DFT results

Q: What does r2SCAN meta-GGA give for Ge1 In7 Ir1 O8 (F-43m, No. 216)?
A: The volumetric mass density is 7.57 g/cm^3, the energy above the convex hull of competing phases is -25 meV per atom and the E_coh is 4.50 eV/atom.

Task: estimate the r2SCAN meta-GGA result for K1 Na1 Nb1 O5 Sm1 (P4/nmm, No. 129).
Answer: volumetric mass density 4.81 g/cm^3 and energy above the convex hull of competing phases -14 meV per atom

Q: What does r²SCAN+rVV10 give for Cu3 Pt4 (R-3m, No. 166)?
A: The volumetric mass density is 16.81 g/cm^3, the energy above the convex hull of competing phases is 15 meV per atom, the E_coh is 5.42 eV/atom and the electronic DOS g(EF) is 0.66 per eV per atom.

Q: What does r²SCAN+U give for Mn7 O14 Si3 (P21, No. 4)?
A: The volumetric mass density is 4.18 g/cm^3 and the energy above the convex hull of competing phases is 52 meV per atom.

Task: estimate the r²SCAN+rVV10 result for Ge3SbTe6 (P21/m).
Answer: volumetric mass density 6.17 g/cm^3, energy above the convex hull of competing phases 97 meV per atom, E_coh 2.98 eV/atom and electronic DOS g(EF) 0.24 per eV per atom

Task: estimate the r2SCAN meta-GGA result for Co1 La6 Pb2 (Fm-3m, No. 225).
Answer: volumetric mass density 7.63 g/cm^3, energy above the convex hull of competing phases 7 meV per atom, E_coh 4.25 eV/atom and electronic DOS g(EF) 0.60 per eV per atom

Task: estimate the r²SCAN+rVV10 result for Au1 Rb1 S2 Zn1 (Cmme, No. 67).
Answer: volumetric mass density 5.62 g/cm^3, energy above the convex hull of competing phases 9 meV per atom and E_coh 3.39 eV/atom

Task: estimate the r2SCAN meta-GGA result for La1 Rh1 Sb1 (Pnma, No. 62).
Answer: volumetric mass density 8.56 g/cm^3, energy above the convex hull of competing phases -12 meV per atom, E_coh 5.07 eV/atom and electronic DOS g(EF) 0.74 per eV per atom

Q: What does r²SCAN+rVV10 give for Br1 Cs3 O1 (P63/mmc, No. 194)?
A: The volumetric mass density is 4.57 g/cm^3, the energy above the convex hull of competing phases is -33 meV per atom and the E_coh is 2.91 eV/atom.

Q: What does HSE06 hybrid DFT give for Ge1 Li1 Nd1 O4 (Pbcn, No. 60)?
A: The volumetric mass density is 5.82 g/cm^3 and the energy above the convex hull of competing phases is -5 meV per atom.

Task: estimate the r2SCAN meta-GGA result for SrNb2O4 (Pmmn) (no spin).
Answer: volumetric mass density 5.97 g/cm^3 and E_coh 6.61 eV/atom

Q: What does r2SCAN meta-GGA give for MgTa2O6 (P42/mnm) (no spin)?
A: The volumetric mass density is 7.81 g/cm^3 and the E_coh is 6.99 eV/atom.

Q: What does r2SCAN meta-GGA give for BaBiBS4 (C2/m)?
A: The volumetric mass density is 4.50 g/cm^3, the energy above the convex hull of competing phases is -4 meV per atom and the E_coh is 4.30 eV/atom.

Q: What does rev-vdW-DF2 give for Ge3 Te4 (R-3m, No. 166)?
A: The volumetric mass density is 6.24 g/cm^3, the energy above the convex hull of competing phases is 36 meV per atom and the electronic DOS g(EF) is 0.62 per eV per atom.

Q: What does r2SCAN meta-GGA give for Au4 Cd1 Ge2 S7 (Cc, No. 9)?
A: The volumetric mass density is 6.51 g/cm^3, the energy above the convex hull of competing phases is 101 meV per atom and the E_coh is 3.32 eV/atom.

Task: estimate the r²SCAN+rVV10 result for Bi2 Sr1 (C2/m, No. 12).
Answer: volumetric mass density 7.58 g/cm^3, energy above the convex hull of competing phases 114 meV per atom, E_coh 2.96 eV/atom and electronic DOS g(EF) 0.37 per eV per atom